DD-r2SCANH run on BaWO4 [P2_1/m], S incorporated on the O sublattice (SO) (site 2 of 3), 1 in 16 finished: calculated max. energy gap near E_F = 4.378 eV, calculated HOMO-LUMO energy gap ΔE_HL = 4.378 eV
PBEsol run on Fe3O4 [Cmcm] (remark: not the ground state; doubtful: the cells may be in different spin or electronic states, so their differences needn't come from the stated change) finished: density of states N(E) averaged over approximately E_F ± 0.4 eV = 0.935 states/eV per atom, spin polarisation of the electronic states near the Fermi level = -52.98 %, largest local magnetic moment (spin contribution) = 3.478 μ_B [measured: Fe3O4 (Fd-3m): ordered moment = 3.82 μB (single crystal, for Fe, 298 K, A (tetrahedral) site, 1.2% Ti, room temperature uncertain)]